Pt3SiC32S16F48 (space group P-1, No. 2); r2SCAN+D4; volume: 14.4 Å³ per atom